Ca₂Pd₃Sn₂ (R3m, #160) by r2SCAN → N(EF) 0.58 per eV per atom
CoGa₂Se₄ (P-3m1, #164) by r²SCAN+rVV10 → mean Bader basin volume V_Bader of Co 11.5 Å³, mean Bader basin volume V_Bader of Ga 14.8 Å³, mean Bader basin volume V_Bader of Se 28.4 Å³
Rb3ScPa2Te6 (C2/m) by r²SCAN+rVV10 → shortest Sc–Te distance 3.00 Å, shortest Pa–Te distance 3.12 Å, shortest Rb–Te distance 3.57 Å
CePdP (P6₃/mmc, #194) by r2SCAN → absorption cross section per unit volume of a small sphere in water from 400 to 700 nm 13 μm²/μm³, absorption cross section per unit volume of a small sphere in water from 700 to 1350 nm 1.8 μm²/μm³
MgPd₃Sn₂ (C2/m, #12) by r2SCAN → average partial charge on magnesium by Bader partitioning 1.58 e, average partial charge on palladium by Bader partitioning -0.81 e, average partial charge on tin by Bader partitioning 0.43 e
Y2O2Te (Fddd) by HSE06 → calculated band-gap energy 2.54 eV
Pd₇Cu₄Zn (P-3m1, #164) by r2SCAN → main component Vzz of the EFG tensor at Zn -1.47 ×10²¹ V/m², ηQ(Zn) 0.00, unsigned quadrupole coupling constant (QCC) of Zn 4.34 MHz, Zn NQR frequency ν_NQR (highest line) 1.30 MHz
CuCr4VSe8 (F-43m) by r2SCAN → magnetisation μ0M 0.56 T
Ca₂PdPt₃Ge₄ (P-4m2, #115) by r2SCAN → per-atom electron population of the occupied Pd(4d) states 9.3, centroid of the occupied Pd 4d PDOS (EF = 0) -3.59 eV, per-atom electron population of the occupied Pt(5d) states 9.0, centroid of the occupied Pt 5d PDOS (EF = 0) -4.00 eV, per-atom electron population of the occupied Ge(4s) states 1.5, centroid of the occupied Ge 4s PDOS (EF = 0) -9.14 eV
orthorhombic CuTa2O6 (Pmmm) by r2SCAN → single-crystal elastic constant C11 449 GPa, single-crystal elastic constant C12 66.3 GPa, single-crystal elastic constant C13 76.9 GPa, single-crystal elastic constant C22 441 GPa, single-crystal elastic constant C23 80.2 GPa, single-crystal elastic constant C33 414 GPa
Ag₃S₂Br₂ (C2/m, #12) by r2SCAN → width of the hyperbolic region 0.34 eV, average interband ε₂ between 800 and 2500 nm 5.9
sodium ditellurite (C2/c, #15) by HSE06 → calculated band-gap energy 4.09 eV